crystal  symmetry  case  functional  remark  maximum zone-center phonon frequency (no LO-TO splitting) [1/cm]
ordered Sn₀.₅Si₀.₅O₂  No. 65  uniaxial ε_[100] = +1%, ε⊥ = 0  GGA-PBE  without LO-TO splitting  790
cubic lead zirconate  -  -  GGA-PBEsol  without LO-TO splitting  556
Ga3AlAs4  Pmm2  +2% biaxial strain in the (100) plane  PET-OMAD-S (machine-learned potential)  without LO-TO splitting  343
B2 TaMo  -  applied [001]–[110] shear of +3.6%  GGA-PBEsol  without LO-TO splitting  235